First-principles data

Compound & Space group & System & Theory & Remark & Result \\
\hline
neutral Na atom interacting with a neutral Hf atom in vacuum & - & pair energy minus the sum of the isolated-atom energies, lowest state found & scalar-relativistic Hartree-Fock & not checked against measurements & V(r = 0.6 Å) 629.3 eV; V(r = 0.7 Å) 361.2 eV; V(r = 0.8 Å) 219.9 eV \\
α-quartz SiO2(0001) with 9.7 geminal silanols per nm², then modified (added HF: 0.7 per nm²) & - & recoil ejection of F from the surface, T = 0 K, cell area A = 1.44 nm², E$_{recoil}$ = 10.22 eV, outward and ⊥ surface, F bound to 1 surface Si, height −2.44 Å relative to the topmost atom, single trajectory & r²SCAN molecular dynamics & - & restoring force on the fluorine atom at t = 5.39 fs 3.87 eV/Å; restoring force on the fluorine atom at t = 11.33 fs 4.33 eV/Å; restoring force on the fluorine atom at t = 16.97 fs 3.66 eV/Å; restoring force on the fluorine atom at t = 25.81 fs 2.52 eV/Å; restoring force on the fluorine atom at t = 34.54 fs 1.41 eV/Å; restoring force on the fluorine atom at t = 45.2 fs 0.71 eV/Å \\
CoAl & Pm$\bar{3}$m, no. 221 & decohesion between adjacent (111) planes, cleaved between atomic layers 0.81 Å apart, one surface Al-terminated and the other Co-terminated & DFT-r2SCAN & r2SCAN probably overstates the clean faces' magnetism & maximum atomic moment m$_{max}$ at a rigid cleavage opening of 2.6 Å 1.63 μ_B; maximum atomic moment m$_{max}$ at a rigid cleavage opening of 3.6 Å 1.65 μ_B; maximum local magnetic moment at large rigid separation 1.64 μ_B \\
removal of one neutral fluorine atom from ReOF$_{4}$⁺ in vacuum to leave ReOF$_{3}$⁺ & - & - & ωB97M-V//ωB97X-D3(BJ) & not checked against measurements & E$_{diss}$ at 0 K 3.73 eV \\
H/Ge(100)-(2×1) with H-Ge-Ge-H dimers & - & etch step (*Ge)2(*GeH)GeH + NH3(g) → (*Ge)(*GeH)GeH(NH2) + *GeH (NH3 breaking the Ge-Ge back bond), supercell cross-section 1.28 nm² & r²SCAN+rVV10 & not checked against measurements & ΔE$_{ads}$ prior to reaction (< 0 when bound) -0.27 eV; energy of the product state with respect to the non-interacting reactants 0.95 eV \\
monoclinic HfO$_{2}$ & - & P-for-O substitution (PO), on O bonded to 4 Hf at 2.20 Å on average, magnetization 0 μB per cell at charge +5 and 1 μB per cell at charge +4, not the lowest-energy form at charge +5 & DFT-r2SCAN & it has rearranged away from the named sites; one charge is never the lowest (negative U); an unsure charge correction; the host also self-traps holes; such energies were too low in their lab check & vertical optical ionization energy, hole to the valence band, initial charge state +5 3.70 eV \\
AlN(0001) with θ(NH$_{2}$) = 0.75 and θ(NH$_{3}$) = 0.25 per top-layer Al atom & - & reaction N-H* + Ru(EtCp)2 → N-Ru(EtCp)* + EtCpH (Ru(EtCp)2 = bis(ethylcyclopentadienyl)ruthenium), simulation cell cross-section 1.00 nm² & r²SCAN+rVV10 & the polar slab has an unscreened field & length of the Ru-N bond created by the reaction, measured in the product 2.21 Å \\
H out-diffusion at the Mo(110) surface & - & hydrogen overlayer of 14.3 atoms/nm² (8 per cell), most loosely bound atom migrating from its most stable interstitial site in the top 2.15 Å to its most stable adsorption site, others left adsorbed & BEEF-vdW on rescaled rev-vdW-DF2 geometries & not checked against measurements; the saddle leads to a state with another adatom moved & overall activation barrier E$_{a}$ (not ZPE-corrected) 0.10 eV \\
SiH$_{2}$CH$_{3}$* → SiHCH$_{3}$* + H* on the Si-terminated Mo$_{5}$Si$_{3}$(110) surface & - & - & RPBE//rev-vdW-DF2 & the barrier may be too low, as DFT didn't follow the whole path & reaction barrier measured from the adsorbed reactant 0.53 eV \\
Mn substituting for Al at the (211) twin boundary in θ-CuAl2 & - & 2.71 solutes per nm² of boundary & PBEsol + Landauer transport & the same calculation in r2SCAN missed its lab check on pure metals' clean boundaries; may include another fault beside the boundary; what a magnetic solute adds depends strongly on the functional; may not be converged & spin-resolved specific resistance (spin up) 2.38 fΩ m²; RA of the spin-down channel alone 2.05 fΩ m² \\
β-Si$_{3}$N$_{4}$(0001) surface with 6.0 NH$_{2}$/nm² and 6.0 NH/nm² & - & reaction Hf-N-H* + AlCl3 → Hf-N-AlCl2* + HCl (next cycle's ligand exchange; following N-H* + HfCl4 → N-HfCl3* + HCl and then N-HfCl3* + NH3 → N-HfCl2(NH2)* + HCl and then N-HfCl2(NH2)* + NH3 → N-HfCl(NH2)2* + HCl and then N-HfCl(NH2)2* + NH3 → N-Hf(NH2)3* + HCl; the grafted Hf is bonded to one N and two NH2 of the surface), periodic surface cell, 1.50 nm² & HSE06-D3(BJ)//r²SCAN+rVV10 & r2SCAN+rVV10 missed its lab check on barriers; the saddle may be that of another motion & activation energy from the adsorbed state 1.27 eV; transition state energy with respect to the isolated reactants -2.08 eV; ΔE‡_rev (referenced to an intermediate) 0.53 eV; overall barrier height, largest energy difference between any state and a later, higher one, counting desorption 1.73 eV \\
bare Cu(111) & - & reaction [I]* + Hf(NMe2)4 → NMe2* + [I]Hf(NMe2)3 (Hf(NMe2)4 = tetrakis(dimethylamido)hafnium) at a full inhibitor layer of iodoethane (bound by EtI → C2H5* + I*; 2.7 per nm²), 1.48 nm² cell, gas at 10 Pa & transition-state theory on r²SCAN+rVV10 & not checked against measurements; from a constrained structure, not a true saddle; with estimated vibrations & log₁₀ of the net reaction rate per surface site (s⁻¹) at 150 °C, side reactions ignored -15.6; log₁₀ of the net reaction rate per surface site (s⁻¹) at 250 °C, side reactions ignored -13.7; log₁₀ of the net reaction rate per surface site (s⁻¹) at 350 °C, side reactions ignored -12.3 \\
pristine (111) face of Cu$_{2}$O & - & ordered monolayer of the phosphonic acid C18H39O3P (R-PO(OH)2 → RPO3H* + H*, R = octadecyl, H* on a surface anion) & BEEF-vdW on rev-vdW-DF2 geometries & this kind of calculation missed its lab check; a non-stoichiometric surface may be more stable; at one density or more, not every molecule is bonded to the surface; at one density or more, protons moved, so the layer isn't quite the equation's product; at one density or more, includes a rearrangement of the surface & grafting density that minimizes the energy per molecule (candidates 3.23 and 4.84) 3.23 molecules/nm² \\
MgF$_{2}$ & P4$_{2}$/mnm, no. 136 & decohesion between adjacent (100) planes, tetragonal rutile structure, split between adjacent fluorine planes spaced 0.49 Å apart & r²SCAN+rVV10 on r²SCAN geometries & not checked against measurements & relaxed work of separation W$_{sep}$ in the 1×1 surface cell (both surfaces combined) 2.06 J m-2; rigid W$_{sep}$ (both faces together, unrelaxed) 2.48 J m-2; rigid-block cohesive strength estimated at the separation of maximum traction in r2SCAN 17.7 GPa \\
fragmentation of the Si(CH$_{3}$)$_{2}$(OC(CH$_{3}$)(CHC(CH$_{3}$)(O))) adsorbate into surface-bound Si(CH$_{3}$)(OC(CH$_{3}$)(CHC(CH$_{3}$)(O))) and CH$_{3}$ species on the cobalt (0001) surface & - & - & harmonic transition-state theory on optB88-vdW//rev-vdW-DF2 & the same calculation in rev-vdW-DF2 missed its lab check on barriers & log10 k$_{fwd}$ (s⁻¹) at 200 °C 5.7; log10 k$_{fwd}$ (s⁻¹) at 300 °C 6.9; log10 k$_{fwd}$ (s⁻¹) at 400 °C 7.7; log10 of the backward rate constant in site⁻¹ s⁻¹ at 300 °C and unit coverages 5.7 \\
slab model of the orthorhombic Pca21 ZrO$_{2}$ (001) surface (free-standing, 6 cation layers) & - & biaxially strained by +3%, bare surfaces, polar axis [001], surface polarity assigned as cut & r²SCAN+rVV10 & not checked against measurements; the film left that phase as it relaxed, and what it became depends on the search; the k-mesh can miss a band edge & ionisation potential at the positive polar surface 7.60 eV; IP (P⁻ surface) 7.61 eV; E$_{ea}$ (positively polarised face) 3.65 eV; χ (P⁻ surface) 3.66 eV; calculated bandgap (counting any surface states) 4.0 eV \\
O vacancy (V_O) in an MIM stack of amorphous SiO$_{2}$ with TiN(001) electrodes, 1.7 more O atoms/nm² & - & within the amorphous SiO$_{2}$ layer, d = 8.5 Å from the electrode's outermost plane, interface 1, 2 Si neighbours, 8.6×10¹³ cm^-2 & DFT-r2SCAN & one site in one model & charge state at the electrode Fermi level 0.00 e; Bader charge transfer from defect to electrode, in electrons gained by the electrode 0.00; shortest distance between Si atoms across the vacancy 2.39 Å \\
monoclinic Ga$_{2}$O$_{3}$ & - & F–N defect pair (FO–NO), energetically preferred configuration in each charge state & DD-r²SCAN & the supercell may bias an open shell's anisotropy; not checked against measurements & strain derivative of the defect formation energy, dE_f/dε, for biaxial tension in the (001) plane, q = +1, E$_{F}$ at the VBM -78 meV/%; strain derivative of the defect formation energy under uniaxial tension along [100], charge state +1, Fermi level at the VBM -2 meV/% \\
adsorbed Si$_{3}$H$_{8}$ on hydroxylated alpha-Al$_{2}$O$_{3}$(0001), 15.3 bridging OH/nm² & - & intact molecule, surface coverage 0.73 nm^-2 & rev-vdW-DF2//r²SCAN+rVV10 & not checked against measurements & adsorption energy, negative when adsorption is favourable -0.46 eV \\
gaseous Ru(CH3CH)Cp(CO)2 & - & - & ωB97M-V//ωB97X-D3(BJ) & - & spin multiplicity of the ground state 2 \\
a free-standing (210) film of 2 cation layers cut from brookite (Pbca) TiO2 & - & indexed on a 9.2 × 5.4 × 5.1 Å cell, bare & r²SCAN+rVV10 & not checked against measurements & layer-resolved ECoN averaged over both slab faces, cation layer 1 from the surface 5.0 \\
the aqueous half-reaction [RuO2(H2O)4]²⁺ + 2 H⁺ + 2 e⁻ ⇌ [RuO(H2O)5]²⁺ & - & - & r²SCAN-D4/SMD//B3LYP-D4 with 12 explicit outer waters & the method's mean absolute error on like measurements is 0.30 V & standard electrode potential vs SHE 1.03 V \\
amorphous multicomponent oxide with In, Ga and Zn cations in a mole ratio of 2:1:3 & - & Ga atom (bonded to 5 O at 1.86 to 2.02 Å), defect-free, melt-quenched sample 1 & DFT-r2SCAN & such values missed their lab check; a learned potential made the glass & ⁷¹Ga quadrupole coupling constant (C_Q) 18.9 MHz; η (EFG) 0.51 \\
the reaction MoHCp2* → MoH(Cp)* + (Cp)* on Si-terminated tetragonal MoSi2(112) & - & - & RPBE//rev-vdW-DF2 & - & reaction barrier measured from the adsorbed reactant 1.03 eV \\
the gas-phase reaction SiCl3(OiPr) → SiHCl3 + Me2CO & - & - & transition-state theory on PBE0-D3(BJ) & not checked against measurements & common logarithm of the unimolecular rate coefficient in the high-pressure limit (s⁻¹), 200 °C -17.8; common logarithm of the unimolecular rate coefficient in the high-pressure limit (s⁻¹), 300 °C -12.3; common logarithm of the unimolecular rate coefficient in the high-pressure limit (s⁻¹), 400 °C -8.5 \\
SiCl$_{3}$N(CH$_{3}$)$_{2}$_ads → SiCl$_{2}$N(CH$_{3}$)$_{2}$_ads + Cl_ads step on the Ru/Si-terminated surface of CsCl-type RuSi(110) & - & - & harmonic transition-state theory on RPBE//rev-vdW-DF2 & the reactant is unbound in this method, so this means little & log10 k$_{fwd}$ (s⁻¹) at 200 °C 0.7; log10 k$_{fwd}$ (s⁻¹) at 300 °C 2.7; log10 k$_{fwd}$ (s⁻¹) at 400 °C 4.1 \\
free-standing Hf$_{0.5}$Zr$_{0.5}$O$_{2}$ slab (parent phase: monoclinic P21/c, orientation: (010), cation layers: 6) & - & Hf/Zr/Hf/Zr plane sequence, 1 substitutional NH on O sites per side per 27 Å² cell & one-shot HSE06 on r²SCAN+rVV10 orbitals and geometries & not checked against measurements; sensitive to the arrangement of H; the k-mesh can miss a band edge & χ (bulk CBM, two-surface average) 2.32 eV \\
gas-phase insertion pathway from GeCl$_{4}$ + SiF$_{2}$ to GeCl$_{3}$SiClF$_{2}$ & - & - & PW6B95-D3(BJ)//ωB97X-D3(BJ) & the same calculation in ωB97M-V missed its lab check on activation energies & activation enthalpy ΔH‡ at 298 K for the singlet pathway from isolated reactants 41.9 kJ/mol \\
In-Ga-O in the amorphous phase (In:Ga at. ratio 1:1) & - & 36 Ga atoms, defect-free, melt-quenched sample 1 & DFT-r2SCAN & not checked against measurements; a learned potential made the glass & initial-state Ga 1s XPS shift (std. dev. over atoms) 0.23 eV; lowest Ga 1s binding energy relative to the mean over Ga atoms (initial state) -0.48 eV; maximum initial-state Ga 1s binding-energy shift relative to the mean over these atoms 0.44 eV \\
dissociation of adsorbed CH$_{3}$CHC(O)CHC into adsorbed CH$_{2}$CHC(O)CHC and H on Ru(0001) & - & - & RPBE//rev-vdW-DF2 & - & reaction barrier measured from the adsorbed reactant 0.52 eV \\
BiReO$_{4}$ & Cmcm, no. 63 & r²SCAN geometry, a < c < b setting & HSE06 + Boltzmann transport with a constant mean free path & the same calculation in r2SCAN missed its lab check; the mean Hall coefficient's sign depends on the scattering that is assumed; so anisotropic that a polycrystal's value can lie far from the mean; numerically unsure, as it hardly conducts in one direction & ordinary low-field Hall coefficient R$_{H}$ for B ∥ a at 295 K (negative for electrons) -0.050 ×10⁻¹⁰ m³/C; ordinary Hall coefficient for B ∥ b and ω$_{cτ}$ ≪ 1 at 295 K (R$_{H}$ < 0 for electrons) 0.006 ×10⁻¹⁰ m³/C; initial slope dρ_H/dB of the ordinary Hall resistivity at 295 K for B ∥ c (negative if electron-like) -0.672 ×10⁻¹⁰ m³/C; ordinary Hall coefficient R$_{0}$ in the weak-field limit at 295 K, averaged over directions (negative for electron-like carriers) -0.239 ×10⁻¹⁰ m³/C \\
L10 TiGa & P4/mmm & r2SCAN structure & r²SCAN with spin–orbit coupling + Boltzmann transport with a constant mean free path & the same calculation in r2SCAN missed its lab check & 1/(e·abs(mean R$_{H}$)) at 295 K 18.6 ×10²² cm⁻³; carrier Hall mobility normalised to a mean free path of 1 nm at 295 K 0.340 cm²/Vs \\